* amorphous InGaZnO4 generated with a cooling rate of 270 K/ps, O atom (bonded to 1 In, 1 Ga and 1 Zn; 2.11 Å from the defect) at interstitial H (charge +1; as a hydroxyl; nearest metals Ga at 2.4 Å, Zn at 2.4 Å, Zn at 2.6 Å, Zn at 2.9 Å and Zn at 3.2 Å): r²SCAN (remark: such values missed their lab check; a learned potential made the glass) ¹⁷O quadrupole coupling constant (C_Q) -3.84 MHz, EFG asymmetry parameter η 0.25